Relaxed structures from a DFT study of an Al vacancy near the interface of pseudomorphic Al0.25Ga0.75N on GaN(0001)

They can include metastable forms and reference structures, such as a clean host or a free molecule. Learned potentials proposed many of the starting structures, and made any amorphous part.

A periodic cell (Al19Ga140N160, charge +2, net moment 1 μB), relaxed in r2SCAN:
319
Lattice="12.7344 0 0 0 11.0283 0 0 0 25.7721" pbc="T T T"
N 6.534 7.455 0.337
N 4.79 4.624 0.634
N 3.222 7.353 0.631
N 0.018 1.846 0.703
N 3.203 1.84 0.652
N 6.376 1.861 0.705
N 9.565 1.865 0.659
N 1.599 4.596 0.687
N 7.962 4.619 0.715
N 11.156 4.608 0.709
N 0.027 7.363 0.654
N 9.606 7.391 0.72
N 1.623 10.106 0.698
N 4.799 10.11 0.711
N 11.174 10.13 0.709
N 8.015 10.151 0.719
Ga 1.611 0.925 1.335
Ga 4.781 0.94 1.341
Ga 11.156 0.943 1.344
Ga 0.012 3.679 1.349
Ga 3.187 3.675 1.313
Ga 6.364 3.695 1.34
Ga 9.573 3.685 1.346
Ga 1.606 6.433 1.314
Ga 4.769 6.428 1.257
Ga 8.041 6.446 1.307
Ga 0.026 9.194 1.342
Ga 3.199 9.185 1.336
Ga 6.416 9.262 1.306
Ga 7.985 0.97 1.353
Ga 11.195 6.441 1.352
Ga 9.6 9.225 1.38
N 4.824 6.461 3.2
N 7.968 6.46 3.239
N 6.393 9.188 3.238
N 1.611 0.929 3.281
N 4.79 0.926 3.281
N 7.973 0.937 3.29
N 11.153 0.935 3.289
N 0.015 3.687 3.291
N 3.206 3.689 3.261
N 6.377 3.691 3.276
N 9.562 3.691 3.287
N 1.618 6.445 3.262
N 11.166 6.445 3.291
N 0.019 9.199 3.286
N 3.203 9.193 3.273
N 9.574 9.208 3.307
Ga 0.017 1.848 3.936
Ga 3.198 1.85 3.93
Ga 6.378 1.851 3.935
Ga 9.567 1.853 3.946
Ga 1.61 4.605 3.923
Ga 4.791 4.613 3.91
Ga 7.969 4.611 3.92
Ga 11.159 4.605 3.939
Ga 0.026 7.363 3.936
Ga 3.209 7.36 3.91
Ga 6.391 7.368 3.924
Ga 9.574 7.366 3.932
Ga 1.61 10.119 3.931
Ga 4.792 10.115 3.917
Ga 7.979 10.125 3.932
Ga 11.17 10.127 3.945
N 0.012 1.845 5.882
N 3.196 1.848 5.875
N 9.56 1.848 5.887
N 6.376 1.85 5.877
N 1.605 4.603 5.87
N 4.785 4.612 5.856
N 7.967 4.61 5.866
N 11.153 4.603 5.883
N 0.016 7.359 5.88
N 3.203 7.355 5.857
N 6.379 7.361 5.862
N 9.56 7.359 5.874
N 1.607 10.116 5.877
N 4.792 10.114 5.863
N 7.966 10.117 5.874
N 11.156 10.118 5.887
Ga 1.604 0.926 6.525
Ga 4.785 0.926 6.521
Ga 7.966 0.928 6.527
Ga 11.154 0.929 6.533
Ga 0.012 3.683 6.527
Ga 3.195 3.687 6.519
Ga 6.375 3.689 6.519
Ga 9.558 3.687 6.527
Ga 1.608 6.439 6.52
Ga 4.788 6.442 6.522
Ga 7.969 6.442 6.525
Ga 11.155 6.441 6.526
Ga 0.014 9.198 6.529
Ga 3.198 9.194 6.518
Ga 6.377 9.198 6.525
Ga 9.561 9.199 6.526
N 1.597 0.923 8.474
N 4.78 0.921 8.47
N 7.962 0.923 8.475
N 11.146 0.924 8.48
N 0.005 3.681 8.478
N 3.19 3.682 8.469
N 6.37 3.682 8.47
N 9.552 3.682 8.475
N 1.599 6.438 8.47
N 4.781 6.438 8.469
N 7.962 6.438 8.472
N 11.146 6.439 8.474
N 0.005 9.195 8.476
N 3.19 9.192 8.47
N 6.372 9.193 8.471
N 9.554 9.195 8.476
Ga 0.005 1.841 9.12
Ga 3.189 1.842 9.114
Ga 6.37 1.841 9.117
Ga 9.553 1.843 9.118
Ga 1.598 4.6 9.117
Ga 4.778 4.6 9.118
Ga 7.962 4.601 9.12
Ga 11.145 4.6 9.119
Ga 0.005 7.356 9.116
Ga 3.189 7.355 9.118
Ga 6.371 7.356 9.118
Ga 9.554 7.355 9.12
Ga 1.597 10.113 9.117
Ga 4.78 10.113 9.117
Ga 7.961 10.114 9.12
Ga 11.148 10.114 9.12
N 3.183 1.838 11.066
N 6.365 1.837 11.072
N 9.547 1.839 11.07
N 12.732 1.836 11.075
N 1.593 4.597 11.072
N 4.771 4.597 11.072
N 7.957 4.598 11.074
N 11.137 4.597 11.073
N 3.182 7.35 11.072
N 6.365 7.353 11.069
N 9.547 7.35 11.074
N 12.732 7.352 11.068
N 1.589 10.11 11.072
N 4.776 10.111 11.072
N 7.954 10.111 11.074
N 11.142 10.11 11.075
Ga 1.591 0.92 11.712
Ga 4.772 0.92 11.714
Ga 7.957 0.92 11.716
Ga 11.137 0.92 11.714
Ga 3.181 3.674 11.713
Ga 6.364 3.676 11.704
Ga 9.546 3.675 11.715
Ga 12.731 3.677 11.702
Ga 1.587 6.434 11.713
Ga 4.774 6.434 11.715
Ga 7.954 6.434 11.716
Ga 11.14 6.434 11.714
Ga 3.182 9.19 11.702
Ga 6.364 9.189 11.716
Ga 9.547 9.19 11.705
Ga 12.732 9.188 11.713
N 1.614 0.933 13.675
N 4.737 0.932 13.678
N 7.98 0.933 13.68
N 11.101 0.933 13.678
N 3.175 3.636 13.676
N 9.539 3.637 13.679
N 6.358 3.672 13.655
N 12.723 3.673 13.652
N 1.551 6.448 13.676
N 4.797 6.447 13.678
N 7.918 6.448 13.679
N 11.161 6.448 13.677
N 3.176 9.187 13.653
N 6.359 9.15 13.679
N 9.54 9.187 13.656
N 12.725 9.152 13.677
Al 3.175 1.832 14.277
Ga 6.358 1.834 14.294
Al 9.54 1.835 14.28
Ga 12.725 1.834 14.286
Ga 1.581 4.59 14.286
Ga 4.766 4.589 14.289
Ga 7.948 4.592 14.293
Ga 11.131 4.592 14.289
Ga 3.173 7.349 14.288
Al 6.357 7.348 14.28
Ga 9.539 7.349 14.293
Al 12.723 7.348 14.276
Ga 1.583 10.104 14.288
Ga 4.767 10.104 14.292
Ga 7.949 10.105 14.294
Ga 11.132 10.105 14.291
N 3.172 1.827 16.177
N 9.533 1.833 16.183
N 12.719 1.865 16.249
N 1.545 4.568 16.25
N 6.35 7.345 16.182
N 12.715 7.345 16.177
N 6.354 1.867 16.262
N 4.791 4.567 16.254
N 7.91 4.574 16.26
N 11.153 4.572 16.254
N 3.166 7.381 16.253
N 9.53 7.382 16.26
N 1.611 10.082 16.252
N 4.733 10.081 16.258
N 7.973 10.084 16.262
N 11.094 10.084 16.256
Ga 1.582 0.913 16.844
Ga 11.121 0.917 16.847
Ga 3.166 3.658 16.843
Al 12.715 3.668 16.84
Ga 1.566 6.428 16.842
Ga 4.761 6.427 16.842
Ga 11.127 6.431 16.849
Al 3.171 9.182 16.848
Ga 12.719 9.177 16.844
Ga 4.756 0.911 16.852
Ga 7.95 0.914 16.856
Al 6.352 3.67 16.852
Ga 9.531 3.665 16.853
Ga 7.933 6.432 16.856
Ga 6.353 9.172 16.857
Al 9.534 9.184 16.854
N 12.706 3.666 18.738
N 1.606 0.924 18.809
N 4.73 0.917 18.825
N 7.972 0.922 18.83
N 11.087 0.934 18.814
N 3.161 3.619 18.811
N 9.519 3.635 18.826
N 6.349 3.671 18.76
N 1.531 6.44 18.81
N 4.777 6.435 18.81
N 11.141 6.446 18.82
N 7.891 6.45 18.836
N 6.35 9.128 18.836
N 12.716 9.145 18.811
N 3.174 9.178 18.755
N 9.528 9.181 18.761
Al 3.166 1.817 19.404
Ga 6.348 1.835 19.412
Al 9.53 1.833 19.414
Ga 12.717 1.833 19.401
Ga 1.56 4.576 19.394
Ga 4.749 4.579 19.4
Ga 7.93 4.596 19.423
Ga 11.125 4.583 19.405
Ga 3.156 7.339 19.398
Al 6.318 7.326 19.417
Al 12.706 7.345 19.4
Ga 9.52 7.351 19.419
Ga 1.58 10.094 19.403
Ga 4.762 10.087 19.42
Ga 7.941 10.092 19.422
Ga 11.123 10.103 19.404
N 3.175 1.8 21.3
N 9.524 1.842 21.314
N 6.268 7.3 21.348
N 12.692 7.344 21.296
N 6.349 1.875 21.385
N 12.721 1.862 21.367
N 1.527 4.553 21.357
N 4.765 4.551 21.375
N 7.892 4.612 21.422
N 11.145 4.57 21.374
N 3.14 7.364 21.372
N 9.495 7.385 21.413
N 1.621 10.069 21.372
N 4.76 10.05 21.419
N 7.957 10.064 21.417
N 11.095 10.089 21.37
Ga 3.138 3.629 21.949
Ga 1.532 6.41 21.946
Ga 1.581 0.9 21.963
Ga 4.763 0.898 21.97
Ga 7.943 0.92 21.968
Ga 11.121 0.925 21.965
Al 6.334 3.677 21.967
Ga 9.52 3.68 21.974
Al 12.704 3.66 21.961
Ga 4.678 6.377 22.036
Ga 11.115 6.427 21.964
Ga 7.875 6.478 21.981
Ga 6.364 9.103 21.98
Al 3.173 9.162 21.962
Al 9.549 9.197 21.978
Ga 12.722 9.175 21.959
N 1.629 0.906 23.924
N 4.766 0.861 23.936
N 7.973 0.947 23.933
N 11.093 0.968 23.926
N 3.148 3.589 23.907
N 6.313 3.726 23.864
N 9.481 3.703 23.94
N 12.698 3.667 23.857
N 1.518 6.421 23.904
N 11.145 6.46 23.927
N 0.01 9.146 23.92
N 3.223 9.113 23.858
N 9.592 9.228 23.872
N 7.75 6.719 24.086
N 6.512 8.879 24.085
Ga 4.686 4.653 24.447
Ga 3.2 7.243 24.443
Ga 0.004 1.838 24.527
Al 3.187 1.797 24.533
Ga 6.345 1.851 24.537
Al 9.539 1.875 24.54
Ga 1.556 4.563 24.512
Ga 11.127 4.599 24.537
Al 12.731 7.352 24.533
Ga 1.611 10.075 24.525
Ga 11.184 10.146 24.536
Ga 7.87 4.619 24.574
Ga 9.616 7.442 24.572
Ga 4.76 10.028 24.57
Ga 8.063 10.148 24.572
N 6.757 7.584 24.694

A periodic cell (Al19Ga140N160, charge +2, net moment 1 μB), relaxed in r2SCAN:
319
Lattice="12.7344 0 0 0 11.0283 0 0 0 25.7721" pbc="T T T"
N 6.366 7.158 0.338
N 4.788 10.068 0.634
N 7.944 10.068 0.634
N -0.001 1.823 0.702
N 3.183 1.809 0.655
N 6.366 1.807 0.696
N 9.55 1.809 0.655
N 4.775 4.531 0.718
N 7.957 4.531 0.718
N 1.591 4.576 0.712
N 11.141 4.577 0.712
N -0.001 7.335 0.657
N 3.19 7.333 0.712
N 9.542 7.333 0.712
N 1.599 10.088 0.695
N 11.133 10.088 0.695
Ga 1.591 0.901 1.337
Ga 4.769 0.896 1.321
Ga 7.963 0.897 1.321
Ga 11.141 0.901 1.337
Ga 1.574 6.414 1.343
Ga 4.737 6.359 1.304
Ga 7.995 6.359 1.304
Ga 11.158 6.414 1.343
Ga -0.001 9.169 1.333
Ga 3.186 9.18 1.336
Ga 6.366 9.19 1.256
Ga 9.546 9.18 1.336
Ga 3.162 3.628 1.353
Ga 6.366 3.624 1.378
Ga 9.57 3.628 1.353
Ga 12.733 3.655 1.355
N 4.79 6.412 3.237
N 7.942 6.412 3.237
N 6.366 9.132 3.2
N 1.592 0.901 3.283
N 4.774 0.886 3.267
N 7.957 0.886 3.267
N 11.14 0.901 3.283
N 3.182 3.65 3.291
N 6.366 3.645 3.303
N 9.55 3.65 3.291
N 12.733 3.658 3.296
N 1.591 6.416 3.285
N 11.141 6.416 3.285
N -0.001 9.17 3.279
N 3.186 9.172 3.273
N 9.546 9.172 3.273
Ga -0.001 1.819 3.937
Ga 3.184 1.81 3.937
Ga 6.366 1.801 3.933
Ga 9.549 1.81 3.937
Ga 1.59 4.576 3.94
Ga 4.773 4.569 3.931
Ga 7.959 4.569 3.931
Ga 11.142 4.576 3.94
Ga -0.001 7.337 3.938
Ga 3.185 7.334 3.918
Ga 6.366 7.322 3.923
Ga 9.547 7.334 3.918
Ga 1.589 10.092 3.929
Ga 4.778 10.078 3.911
Ga 7.954 10.078 3.911
Ga 11.143 10.092 3.929
N -0.001 1.822 5.883
N 3.186 1.82 5.88
N 6.366 1.819 5.875
N 9.546 1.82 5.88
N 1.592 4.58 5.883
N 4.774 4.584 5.873
N 7.958 4.584 5.873
N 11.141 4.581 5.883
N -0.001 7.338 5.881
N 3.188 7.335 5.864
N 6.366 7.336 5.861
N 9.544 7.335 5.864
N 1.593 10.093 5.875
N 4.782 10.088 5.857
N 7.95 10.088 5.857
N 11.139 10.093 5.875
Ga 1.591 0.904 6.527
Ga 4.776 0.899 6.523
Ga 7.956 0.899 6.523
Ga 11.141 0.904 6.527
Ga -0.001 3.662 6.531
Ga 3.183 3.661 6.526
Ga 6.366 3.661 6.522
Ga 9.549 3.661 6.526
Ga 1.593 6.42 6.524
Ga 4.774 6.419 6.524
Ga 7.958 6.419 6.524
Ga 11.139 6.42 6.524
Ga -0.001 9.177 6.526
Ga 3.186 9.175 6.518
Ga 6.366 9.173 6.523
Ga 9.546 9.175 6.518
N 1.591 0.911 8.476
N 4.775 0.908 8.471
N 7.957 0.908 8.471
N 11.141 0.911 8.476
N 3.184 3.668 8.474
N 6.366 3.668 8.473
N 9.548 3.669 8.474
N 12.733 3.669 8.481
N 1.592 6.427 8.473
N 4.775 6.426 8.471
N 7.957 6.426 8.471
N 11.139 6.427 8.473
N -0.001 9.184 8.474
N 3.185 9.182 8.47
N 6.366 9.181 8.469
N 9.547 9.182 8.47
Ga -0.001 1.83 9.121
Ga 3.183 1.83 9.116
Ga 6.366 1.829 9.117
Ga 9.549 1.83 9.116
Ga 1.593 4.59 9.119
Ga 4.774 4.589 9.118
Ga 7.958 4.589 9.118
Ga 11.139 4.59 9.119
Ga -0.001 7.346 9.116
Ga 3.183 7.345 9.118
Ga 6.366 7.345 9.118
Ga 9.549 7.345 9.118
Ga 1.591 10.102 9.118
Ga 4.776 10.102 9.119
Ga 7.957 10.102 9.119
Ga 11.142 10.102 9.118
N -0.001 1.836 11.075
N 3.183 1.839 11.068
N 6.366 1.836 11.072
N 9.549 1.839 11.068
N 1.594 4.598 11.074
N 4.773 4.598 11.072
N 7.96 4.598 11.072
N 11.139 4.598 11.074
N -0.001 7.352 11.068
N 3.183 7.35 11.073
N 6.366 7.353 11.068
N 9.549 7.35 11.073
N 1.589 10.11 11.073
N 4.777 10.11 11.073
N 7.955 10.11 11.073
N 11.143 10.11 11.073
Ga 1.593 0.92 11.714
Ga 4.773 0.921 11.713
Ga 7.959 0.921 11.713
Ga 11.139 0.92 11.714
Ga -0.001 3.678 11.703
Ga 3.183 3.676 11.714
Ga 6.366 3.678 11.703
Ga 9.549 3.676 11.714
Ga 1.589 6.436 11.715
Ga 4.776 6.435 11.715
Ga 7.956 6.435 11.715
Ga 11.143 6.436 11.715
Ga -0.001 9.189 11.714
Ga 3.182 9.191 11.704
Ga 6.366 9.19 11.715
Ga 9.55 9.191 11.704
N 1.622 0.944 13.677
N 4.744 0.946 13.677
N 7.989 0.946 13.677
N 11.11 0.944 13.677
N 3.183 3.65 13.678
N 6.366 3.686 13.654
N 9.549 3.65 13.678
N 12.733 3.685 13.654
N 1.56 6.46 13.679
N 4.805 6.46 13.678
N 7.927 6.46 13.678
N 11.172 6.46 13.679
N -0.001 9.162 13.678
N 3.182 9.197 13.654
N 6.366 9.163 13.678
N 9.55 9.197 13.654
Ga -0.001 1.847 14.288
Al 3.182 1.849 14.277
Ga 6.366 1.849 14.289
Al 9.55 1.849 14.277
Ga 1.591 4.605 14.291
Ga 4.775 4.606 14.291
Ga 7.957 4.605 14.291
Ga 11.141 4.605 14.291
Al -0.001 7.361 14.281
Ga 3.183 7.361 14.292
Al 6.366 7.362 14.279
Ga 9.549 7.361 14.292
Ga 1.591 10.117 14.29
Ga 4.773 10.118 14.288
Ga 7.959 10.118 14.288
Ga 11.141 10.117 14.29
N 3.182 1.857 16.177
N 9.551 1.857 16.177
N -0.001 7.365 16.183
N 6.366 7.369 16.181
N -0.001 1.889 16.251
N 6.366 1.893 16.254
N 1.561 4.594 16.256
N 4.806 4.597 16.258
N 7.926 4.597 16.258
N 11.171 4.595 16.256
N 3.185 7.402 16.259
N 9.547 7.402 16.259
N 1.623 10.104 16.256
N 4.741 10.107 16.253
N 7.991 10.107 16.253
N 11.109 10.104 16.256
Ga 1.596 0.938 16.845
Ga 4.767 0.94 16.843
Ga 7.965 0.94 16.843
Ga 11.136 0.938 16.845
Ga 3.184 3.689 16.849
Al 6.366 3.697 16.849
Ga 9.548 3.689 16.849
Al 12.733 3.692 16.844
Ga 6.366 9.204 16.841
Ga 1.587 6.453 16.855
Ga 4.783 6.455 16.855
Ga 7.949 6.455 16.855
Ga 11.146 6.453 16.855
Ga -0.001 9.198 16.851
Al 3.183 9.204 16.85
Al 9.549 9.204 16.85
N 12.733 3.697 18.744
N 1.625 0.957 18.812
N 4.74 0.963 18.81
N 7.992 0.963 18.81
N 11.107 0.957 18.812
N 3.189 3.668 18.82
N 6.366 3.707 18.755
N 9.543 3.668 18.82
N 1.564 6.476 18.828
N 4.819 6.483 18.834
N 7.913 6.482 18.834
N 11.168 6.476 18.829
N -0.001 9.17 18.819
N 3.186 9.204 18.757
N 6.366 9.186 18.809
N 9.545 9.204 18.757
Ga -0.001 1.863 19.403
Al 3.181 1.864 19.401
Ga 6.366 1.868 19.394
Al 9.552 1.864 19.401
Ga 1.584 4.612 19.409
Ga 4.782 4.623 19.417
Ga 7.95 4.623 19.417
Ga 11.148 4.612 19.409
Al -0.001 7.372 19.418
Ga 3.191 7.374 19.422
Al 6.366 7.406 19.415
Ga 9.541 7.374 19.422
Ga 1.596 10.126 19.406
Ga 4.772 10.134 19.399
Ga 7.96 10.135 19.399
Ga 11.136 10.126 19.406
N 3.179 1.875 21.296
N 9.554 1.875 21.296
N -0.001 7.365 21.319
N 6.366 7.462 21.346
N -0.001 1.894 21.369
N 6.366 1.909 21.357
N 1.558 4.599 21.377
N 4.818 4.629 21.41
N 7.914 4.629 21.41
N 11.175 4.599 21.377
N 3.219 7.395 21.422
N 9.514 7.395 21.422
N 1.631 10.102 21.376
N 4.741 10.132 21.374
N 7.991 10.133 21.374
N 11.102 10.102 21.376
Ga 4.762 0.97 21.948
Ga 7.97 0.971 21.948
Ga 1.597 0.942 21.958
Ga 11.135 0.942 21.958
Ga 3.179 3.7 21.964
Al 6.366 3.692 21.971
Ga 9.553 3.701 21.964
Al 12.733 3.693 21.97
Ga 1.594 6.451 21.975
Ga 4.848 6.485 21.98
Ga 7.885 6.485 21.98
Ga 11.138 6.452 21.975
Ga -0.001 9.202 21.966
Al 3.193 9.212 21.964
Al 9.539 9.212 21.963
Ga 6.366 9.296 22.041
N 1.628 0.946 23.918
N 11.104 0.946 23.918
N 4.736 0.968 23.906
N 7.996 0.968 23.907
N 6.366 3.647 23.864
N 3.192 3.66 23.928
N 9.54 3.661 23.928
N 12.733 3.694 23.868
N 1.612 6.473 23.942
N 11.121 6.473 23.942
N -0.001 9.157 23.927
N 3.246 9.197 23.859
N 9.486 9.196 23.859
N 5.119 6.475 24.084
N 7.614 6.475 24.084
Ga 4.861 10.131 24.446
Ga 7.871 10.131 24.446
Ga -0.001 1.848 24.526
Al 3.176 1.839 24.534
Ga 6.366 1.821 24.524
Al 9.556 1.84 24.534
Ga 1.589 4.601 24.541
Ga 11.143 4.601 24.541
Al -0.001 7.361 24.538
Ga 1.606 10.118 24.523
Ga 11.126 10.118 24.523
Ga 4.805 4.504 24.569
Ga 7.927 4.504 24.569
Ga 3.222 7.41 24.572
Ga 9.511 7.41 24.572
N 6.366 6.907 24.692

A periodic cell (Al19Ga140N160, charge +3), relaxed in r2SCAN:
319
Lattice="12.7344 0 0 0 11.0283 0 0 0 25.7721" pbc="T T T"
N 6.31 7.348 0.387
N 3.17 1.837 0.657
N 6.362 1.843 0.702
N 9.554 1.84 0.653
N 12.729 1.843 0.702
N 1.584 4.601 0.703
N 4.77 4.582 0.708
N 7.952 4.579 0.699
N 11.141 4.599 0.711
N 3.162 7.371 0.703
N 9.554 7.367 0.696
N 12.724 7.361 0.652
N 1.584 10.11 0.704
N 4.749 10.115 0.701
N 7.965 10.116 0.706
N 11.132 10.109 0.701
Ga 1.585 0.919 1.344
Ga 4.743 0.946 1.345
Ga 11.149 0.923 1.35
Ga 7.969 0.953 1.348
Ga 3.15 3.648 1.345
Ga 1.56 6.434 1.345
Ga -0.001 9.194 1.348
Ga 9.598 3.638 1.371
Ga 0.009 3.669 1.358
Ga 6.326 3.657 1.386
Ga 4.591 6.344 1.386
Ga 8.118 6.339 1.384
Ga 11.196 6.42 1.371
Ga 3.16 9.201 1.366
Ga 9.55 9.234 1.387
Ga 6.35 9.398 1.39
N 1.587 0.924 3.29
N 4.769 0.921 3.288
N 7.956 0.922 3.288
N 11.134 0.923 3.291
N 3.179 3.677 3.289
N 6.363 3.676 3.305
N 9.544 3.678 3.295
N 12.728 3.68 3.297
N 1.583 6.437 3.288
N 4.775 6.438 3.276
N 7.949 6.437 3.261
N 11.136 6.437 3.295
N 3.175 9.194 3.302
N 6.362 9.186 3.276
N 9.546 9.193 3.306
N 12.727 9.19 3.29
Ga 12.732 1.841 3.948
Ga 1.585 4.598 3.949
Ga 6.355 7.356 3.942
Ga 1.58 10.118 3.949
Ga 3.173 1.839 3.952
Ga 6.36 1.829 3.955
Ga 9.55 1.833 3.959
Ga 4.764 4.584 3.958
Ga 7.952 4.579 3.961
Ga 11.145 4.594 3.958
Ga 0 7.361 3.957
Ga 3.162 7.365 3.955
Ga 9.56 7.365 3.961
Ga 4.751 10.118 3.956
Ga 7.964 10.119 3.96
Ga 11.149 10.118 3.955
N 3.18 1.84 5.889
N 6.363 1.84 5.89
N 9.545 1.841 5.893
N 12.729 1.84 5.888
N 1.587 4.598 5.888
N 4.771 4.6 5.888
N 7.954 4.601 5.887
N 11.137 4.598 5.891
N 3.181 7.353 5.887
N 6.364 7.354 5.87
N 9.543 7.353 5.887
N 12.729 7.355 5.892
N 1.586 10.112 5.889
N 4.773 10.11 5.887
N 7.952 10.111 5.889
N 11.137 10.112 5.891
Ga 1.586 0.922 6.54
Ga 4.77 0.922 6.543
Ga 7.954 0.923 6.546
Ga 11.14 0.922 6.544
Ga 3.176 3.678 6.542
Ga 6.361 3.677 6.545
Ga 9.549 3.678 6.545
Ga 12.731 3.677 6.543
Ga 1.587 6.433 6.543
Ga 4.77 6.436 6.541
Ga 7.953 6.436 6.545
Ga 11.14 6.434 6.545
Ga 3.176 9.194 6.542
Ga 6.361 9.192 6.542
Ga 9.548 9.195 6.545
Ga 12.73 9.194 6.544
N 1.588 0.922 8.482
N 4.772 0.92 8.483
N 7.955 0.92 8.485
N 11.138 0.921 8.484
N 3.181 3.679 8.482
N 6.364 3.679 8.485
N 9.546 3.68 8.484
N 12.73 3.679 8.486
N 1.588 6.436 8.483
N 4.774 6.436 8.48
N 7.954 6.436 8.482
N 11.137 6.436 8.484
N 3.18 9.192 8.484
N 6.364 9.19 8.48
N 9.546 9.192 8.486
N 12.73 9.193 8.484
Ga 3.179 1.84 9.126
Ga 6.363 1.839 9.131
Ga 9.547 1.84 9.129
Ga 12.731 1.839 9.129
Ga 1.589 4.598 9.129
Ga 4.771 4.598 9.13
Ga 7.956 4.598 9.132
Ga 11.138 4.598 9.132
Ga 3.18 7.353 9.129
Ga 6.363 7.354 9.131
Ga 9.547 7.353 9.132
Ga 12.731 7.355 9.128
Ga 1.587 10.113 9.128
Ga 4.773 10.112 9.129
Ga 7.954 10.111 9.131
Ga 11.14 10.113 9.131
N 3.181 1.84 11.071
N 6.365 1.839 11.078
N 9.548 1.841 11.074
N 12.732 1.838 11.077
N 1.591 4.598 11.076
N 4.771 4.599 11.078
N 7.958 4.6 11.08
N 11.137 4.599 11.08
N 3.182 7.351 11.076
N 6.365 7.354 11.075
N 9.547 7.351 11.08
N 12.731 7.354 11.073
N 1.587 10.113 11.076
N 4.776 10.112 11.076
N 7.954 10.112 11.079
N 11.141 10.112 11.079
Ga 1.591 0.922 11.716
Ga 4.771 0.922 11.716
Ga 7.957 0.923 11.717
Ga 11.139 0.922 11.717
Ga 3.18 3.676 11.716
Ga 6.364 3.679 11.708
Ga 9.547 3.677 11.72
Ga 12.732 3.678 11.705
Ga 1.588 6.436 11.716
Ga 4.774 6.437 11.719
Ga 7.954 6.436 11.722
Ga 11.141 6.437 11.719
Ga 3.18 9.193 11.704
Ga 6.364 9.19 11.72
Ga 9.548 9.192 11.709
Ga 12.732 9.191 11.716
N 3.181 9.193 13.649
N 1.621 0.939 13.674
N 4.742 0.939 13.674
N 7.988 0.939 13.675
N 11.11 0.939 13.675
N 3.181 3.643 13.674
N 9.547 3.643 13.681
N 6.367 3.679 13.656
N 12.733 3.678 13.651
N 1.559 6.453 13.673
N 4.806 6.454 13.678
N 7.926 6.453 13.684
N 11.17 6.454 13.681
N 6.365 9.155 13.679
N 9.549 9.191 13.657
N 12.733 9.157 13.674
Ga 0 1.84 14.284
Al 3.182 1.84 14.273
Ga 6.364 1.838 14.284
Al 9.549 1.838 14.273
Ga 1.591 4.597 14.284
Ga 4.771 4.596 14.283
Ga 7.956 4.597 14.29
Ga 11.143 4.596 14.283
Al 0.001 7.356 14.272
Ga 3.18 7.356 14.282
Al 6.365 7.354 14.278
Ga 9.549 7.354 14.29
Ga 1.591 10.112 14.284
Ga 4.771 10.112 14.283
Ga 7.957 10.113 14.283
Ga 11.143 10.112 14.283
N 3.183 1.841 16.17
N 9.55 1.837 16.172
N 0 1.876 16.245
N 6.365 1.873 16.246
N 1.561 4.58 16.245
N 4.803 4.578 16.244
N 11.175 4.578 16.247
N 0.002 7.355 16.17
N 3.181 7.391 16.242
N 6.368 7.353 16.184
N 1.622 10.094 16.245
N 4.741 10.095 16.243
N 7.989 10.096 16.245
N 11.113 10.094 16.245
N 7.927 4.581 16.265
N 9.548 7.389 16.265
Ga 1.598 0.924 16.837
Ga 4.765 0.923 16.837
Ga 7.962 0.926 16.837
Ga 11.14 0.924 16.835
Al 0.004 3.676 16.833
Ga 3.181 3.67 16.838
Al 6.356 3.672 16.829
Ga 9.558 3.665 16.827
Ga 1.588 6.438 16.837
Ga 4.77 6.435 16.829
Ga 7.95 6.44 16.841
Ga 11.159 6.435 16.827
Ga 0.002 9.187 16.836
Al 3.182 9.192 16.835
Ga 6.363 9.196 16.829
Al 9.551 9.202 16.828
N 0.003 3.678 18.734
N 6.354 3.669 18.734
N 3.183 9.191 18.734
N 9.552 9.207 18.732
N 1.626 0.94 18.802
N 4.739 0.939 18.804
N 7.99 0.94 18.806
N 11.114 0.941 18.804
N 3.184 3.641 18.805
N 9.561 3.631 18.803
N 1.562 6.453 18.804
N 4.797 6.451 18.795
N 11.189 6.45 18.802
N 0.001 9.154 18.804
N 6.362 9.167 18.795
N 7.925 6.455 18.868
Ga 7.952 4.544 19.334
Ga 9.594 7.385 19.333
Ga 0.007 1.846 19.39
Al 3.182 1.841 19.395
Ga 6.359 1.833 19.395
Al 9.554 1.828 19.392
Ga 1.59 4.594 19.395
Ga 4.77 4.598 19.399
Ga 11.159 4.588 19.386
Al 0.015 7.357 19.392
Ga 3.18 7.362 19.4
Al 6.321 7.381 19.356
Ga 1.6 10.111 19.393
Ga 4.762 10.112 19.398
Ga 7.956 10.112 19.395
Ga 11.149 10.115 19.389
N 3.184 1.841 21.292
N 9.55 1.837 21.294
N 0.005 7.355 21.294
N 6.344 7.37 21.28
N 0.002 1.881 21.36
N 6.367 1.875 21.368
N 1.562 4.579 21.364
N 4.812 4.585 21.368
N 7.929 4.561 21.37
N 11.177 4.578 21.365
N 3.194 7.392 21.367
N 9.568 7.397 21.369
N 1.624 10.093 21.362
N 4.743 10.086 21.363
N 7.99 10.088 21.364
N 11.111 10.09 21.363
Ga 7.95 6.441 21.483
Ga 11.148 0.925 21.937
Al 6.348 3.67 21.943
Ga 9.57 3.66 21.931
Ga 11.172 6.43 21.93
Ga 0.007 9.189 21.948
Al 9.548 9.211 21.94
Ga 1.6 0.924 21.951
Ga 4.76 0.916 21.95
Ga 7.961 0.92 21.952
Al 0.011 3.676 21.955
Ga 3.183 3.67 21.956
Ga 1.601 6.437 21.952
Ga 4.787 6.443 22.001
Al 3.182 9.192 21.957
Ga 6.362 9.185 21.998
N 1.619 0.94 23.919
N 4.716 0.941 23.918
N 11.123 0.948 23.908
N 8.002 0.955 23.926
N 3.176 3.628 23.923
N 9.57 3.634 23.914
N 6.346 3.667 23.855
N 12.731 3.685 23.858
N 4.737 6.412 23.93
N 11.191 6.446 23.912
N 1.56 6.452 23.917
N 3.169 9.194 23.859
N 9.548 9.216 23.852
N 12.73 9.151 23.921
N 6.36 9.254 23.915
Al 3.169 1.838 24.526
Ga 6.333 1.78 24.517
Al 9.576 1.798 24.527
Ga 0.016 1.853 24.521
Ga 1.595 4.597 24.516
Ga 4.751 4.604 24.522
Ga 11.169 4.587 24.541
Al 0.054 7.363 24.526
Ga 3.193 7.37 24.511
Ga 1.597 10.116 24.52
Ga 4.758 10.092 24.506
Ga 7.934 10.112 24.519
Ga 11.183 10.154 24.523
Ga 7.942 4.227 24.618
Ga 9.858 7.552 24.617
N 6.47 7.254 24.978
